First-principles data

Calculations on Sb on Y's site in cubic Y2O3 (Ia-3) (charge +1, spin 1/2, on the Y site with 6 O at a mean 2.28 Å, about C3 symmetry, nucleus: O with 1 Sb at 2.22 Å and 3 Y at 2.29 to 2.35 Å, 2.22 Å from the atom with the most spin, mean of 3 alike) with HSE (remark: this charge is never the stable one) yield an isotropic ¹⁷O hyperfine coupling a of -78.6 MHz, an axial ¹⁷O hyperfine coupling b (A∥ = a + 2b) of -17.7 MHz, a quadrupole coupling eQVzz/h of ¹⁷O of -3.96 MHz, a field-gradient asymmetry η of 0.14, a net spin on the atom (in its Voronoi cell) of 0.120 electrons and a net s spin on the atom (in its PAW sphere) of 0.009 electrons. With PBEsol on HSE06 geometries, we obtain for the Ga_Al–V_O complex in theta-aluminum oxide (charge -1, spin 1/2, on the Al site with 4 O at a mean 1.77 Å and the O site with 3 Al at a mean 1.79 Å, about C1 symmetry, nucleus: O with 2 Al at 1.80 to 1.84 Å and 1 Ga at 1.91 Å, 4.36 Å from the atom with the most spin) an isotropic ¹⁷O hyperfine coupling a of -53.9 MHz, an axial ¹⁷O hyperfine coupling b (A∥ = a + 2b) of -6.34 MHz, a quadrupole coupling eQVzz/h of ¹⁷O of 2.50 MHz and a net spin on the atom (in its Voronoi cell) of 0.043 electrons. Calculations on the F_O–In_Hf complex in monoclinic hafnia (P2₁/c) (charge +1, spin 1/2, on the O site with 3 Hf at a mean 2.08 Å, about C1 symmetry, nucleus: O with 3 Hf at 2.04 to 2.16 Å, 2.69 Å from the atom with the most spin) with r2SCAN on HSE06 geometries (remark: in a test radical the isotropic part was over 25% off the all-electron value) yield an isotropic ¹⁷O hyperfine coupling a of -17.7 MHz and an axial ¹⁷O hyperfine coupling b (A∥ = a + 2b) of -17.9 MHz. With DD-PBE0 on HSE06 geometries, we obtain for the Al_Hf–Ti_Hf complex in HZO (Pc) (polar orthorhombic phase, Hf and Zr in alternate (001) planes, charge -2, spin 1/2, about C1 symmetry, nucleus: O with 1 Hf at 2.00 Å, 1 Zr at 2.10 Å and 1 Ti at 2.13 Å, 2.13 Å from the atom with the most spin) an isotropic ¹⁷O hyperfine coupling a of 1.07 MHz, an axial ¹⁷O hyperfine coupling b (A∥ = a + 2b) of -2.03 MHz, a quadrupole coupling eQVzz/h of ¹⁷O of 1.71 MHz and a net spin on the atom (in its Voronoi cell) of 0.020 electrons. Calculations on W_Zr in monoclinic zirconium dioxide (charge -1, spin 3/2, about C1 symmetry, nucleus: O with 2 Zr at 2.00 to 2.15 Å and 1 W at 2.03 Å, 2.03 Å from the atom with the most spin) with r2SCAN on HSE06 geometries (remark: in a test radical the isotropic part was over 25% off the all-electron value) yield an isotropic ¹⁷O hyperfine coupling a of -2.38 MHz and an axial ¹⁷O hyperfine coupling b (A∥ = a + 2b) of 1.38 MHz. With r2SCAN on HSE06 geometries, we obtain for the Cu_Zn–Mg_Zn complex in zincite (zinc(II) oxide) (charge +1, spin 1, about C1 symmetry, nucleus: O with 1 Cu at 1.89 Å and 3 Zn at 1.99 to 2.04 Å, 1.89 Å from the atom with the most spin) (remark: in a test radical the isotropic part was over 25% off the all-electron value) an isotropic ¹⁷O hyperfine coupling a of -14.3 MHz and an axial ¹⁷O hyperfine coupling b (A∥ = a + 2b) of -7.79 MHz. Calculations on the Si_Hf–Si_Hf complex in hafnium orthosilicate (I4₁/amd) (charge +2, spin 1, about C1 symmetry, nucleus: O with 1 Si at 1.59 Å and 1 Hf at 2.08 Å, 3.07 Å from the atom with the most spin) with DD-PBE0 on HSE06 geometries yield an isotropic ¹⁷O hyperfine coupling a of -11.6 MHz, an axial ¹⁷O hyperfine coupling b (A∥ = a + 2b) of -1.99 MHz, a quadrupole coupling eQVzz/h of ¹⁷O of -3.26 MHz and a net spin on the atom (in its Voronoi cell) of 0.027 electrons. Calculations on the Mg_Si–S_O complex in α-quartz silicon dioxide (charge -1, spin 1/2, about C1 symmetry, nucleus: O with 2 Si at 1.61 Å, 3.04 Å from the atom with the most spin) with HSE yield an isotropic ¹⁷O hyperfine coupling a of -4.23 MHz, an axial ¹⁷O hyperfine coupling b (A∥ = a + 2b) of -4.02 MHz, a quadrupole coupling eQVzz/h of ¹⁷O of -5.35 MHz, a field-gradient asymmetry η of 0.23, a net spin on the atom (in its Voronoi cell) of 0.023 electrons and a net s spin on the atom (in its PAW sphere) of 0.001 electrons. With HSE, we obtain for the O_C–Sn_C complex in cubic diamond (carbon) (charge -1, spin 1/2, about C1 symmetry, nucleus: O with 1 C at 1.30 Å and 1 Sn at 1.84 Å, part of the defect, 1.87 Å from the atom with the most spin) an isotropic ¹⁷O hyperfine coupling a of -204 MHz, an axial ¹⁷O hyperfine coupling b (A∥ = a + 2b) of -10.9 MHz, a quadrupole coupling eQVzz/h of ¹⁷O of -9.40 MHz, a field-gradient asymmetry η of 0.64, a net spin on the atom (in its Voronoi cell) of 0.088 electrons and a net s spin on the atom (in its PAW sphere) of 0.022 electrons. Calculations on the Hf_Ge–N_O complex in quartz-type germania (charge +1, spin 1, about C1 symmetry, nucleus: O with 2 Ge at 1.74 Å, 3.04 Å from the atom with the most spin) with DD-PBE0 on HSE06 geometries yield an isotropic ¹⁷O hyperfine coupling a of -3.88 MHz, an axial ¹⁷O hyperfine coupling b (A∥ = a + 2b) of -1.05 MHz, a quadrupole coupling eQVzz/h of ¹⁷O of -7.45 MHz and a net spin on the atom (in its Voronoi cell) of 0.011 electrons. Calculations on Os_Ti in tetragonal STO (charge +1, spin 3/2, about C1 symmetry, nucleus: O with 1 Os at 1.93 Å, 1 Ti at 2.06 Å and 2 Sr at 2.73 to 2.75 Å, 1.93 Å from the atom with the most spin) with r2SCAN on HSE06 geometries (remark: some of the distortion may be the host's own; in a test radical the isotropic part was over 25% off the all-electron value) yield an isotropic ¹⁷O hyperfine coupling a of -6.65 MHz and an axial ¹⁷O hyperfine coupling b (A∥ = a + 2b) of 4.22 MHz. With DD-PBE0 on HSE06 geometries, we obtain for Sc_Mg in periclase (magnesia) (charge 0, spin 1/2, about D4h symmetry, nucleus: O with 5 Mg at 2.08 to 2.13 Å and 1 Sc at 2.14 Å, 2.14 Å from the atom with the most spin, mean of 2 alike) an isotropic ¹⁷O hyperfine coupling a of 1.77 MHz, an axial ¹⁷O hyperfine coupling b (A∥ = a + 2b) of -0.52 MHz, a quadrupole coupling eQVzz/h of ¹⁷O of 0.94 MHz and a net spin on the atom (in its Voronoi cell) of 0.002 electrons. With r2SCAN on HSE06 geometries, we obtain for the V_O–V_O complex in β-gallium(III) oxide (C2/m) (charge +1, spin 1/2, on the O site with 3 Ga at a mean 1.91 Å and the O site with 3 Ga at a mean 1.87 Å, about C1 symmetry, nucleus: O with 4 Ga at 1.91 to 2.08 Å, 4.23 Å from the atom with the most spin) (remark: this charge is never the stable one; in a test radical the isotropic part was over 25% off the all-electron value) an isotropic ¹⁷O hyperfine coupling a of -39.0 MHz and an axial ¹⁷O hyperfine coupling b (A∥ = a + 2b) of -3.87 MHz.